First-principles data

formula & system & theory & remark & shortest N-Ti bond length between adsorbate and surface [Å] \\
\hline
N2 adsorbed on bare TiN(111), ending in Ti & coverage 1.08 per nm², intact & rev-vdW-DF2 & the program warned about an electronic state & 2.03 \\